Compound	Symmetry	System	Theory	Remark	Result
FeSc₂C₂	C2/m, monoclinic	manganese dopant on an iron site, 1 out of 6	DFT (r2SCAN)	doubtful	DOS within ~0.4 eV of EF 0.436 states/eV per atom; spin polarization near EF -11.22 %; net spin magnetisation per cell 4.014 Bohr magnetons; highest spin magnetic moment among all atomic sites 2.060 Bohr magnetons
Ti₃Nb₂ZrGe₂Si	Amm2, orthorhombic	-	DFT (LDA)	-	DOS within ~0.4 eV of EF 0.569 states/eV per atom
Sc₂SiS	Cmcm, orthorhombic	germanium dopant on a silicon site, 1 out of 8	r²SCAN+SOC	-	DOS within ~0.4 eV of EF 0.480 states/eV per atom
AlZnFe₂	I4̄m2, tetragonal	cadmium dopant on a zinc site, 1 out of 9	r²SCAN+rVV10	-	DOS within ~0.4 eV of EF 0.515 states/eV per atom; spin polarization near EF -47.39 %; net spin magnetisation per cell 44.94 Bohr magnetons; highest spin magnetic moment among all atomic sites 2.690 Bohr magnetons